Calculated properties

crystal	space group	case	method	result
LiZr₂Sb₃	No. 115	-	r2SCAN+rVV10	density 6.75 g/cm³; energy above competing phases 117 meV/atom; cohesive energy 4.30 eV/atom; states at Fermi level 0.33 per eV per atom
Ca₃Au₂Bi₂	No. 65	(041)-oriented surface	DFT-PBEsol	work function 3.4 eV